Formula, Symmetry, Method, Minimum carbon–oxygen bond distance d_min [Å], Minimum carbon–sulfur bond distance d_min [Å], Minimum carbon–chlorine bond distance d_min [Å], Minimum sulfur–chlorine bond distance d_min [Å]
COSCl2, P21/c, r²SCAN+rVV10, 1.18, 1.74, 1.79, 2.01